Calculated properties

rev-vdW-DF2 gives Au$_{8}$S (Immm) a theoretical energy gap of 0.00 eV.
r²SCAN gives ZrLi$_{8}$O$_{6}$ (R-3) a theoretical energy gap of 5.59 eV.
GFN1-xTB (tight binding) predicts that a sheet of ZrS2 (+2% uniaxial strain along a shortest lattice vector) has a theoretical energy gap of 1.04 eV.
HSE06@PBE gives SnCs$_{4}$GeBr$_{12}$ (R-3m) a theoretical energy gap of 2.02 eV.